DFT results

r2SCAN gives Zr2VC (space group P-6m2) a density of 6.280 g/cm³, a mean distance to the nearest neighbour of 2.378 Å, a lattice constant a of 3.119 Å, a lattice constant c of 15.40 Å and a mean distance from the V site to its 3 nearest neighbours of 2.058 Å.
r2SCAN gives RbCdSbBr3Cl3 (space group P1) (+1.6% uniaxial strain along [100], other dimensions held) an energy relative to the unstrained cell of 0.701 meV/atom and a uniaxial stress, positive in tension of 0.394 GPa.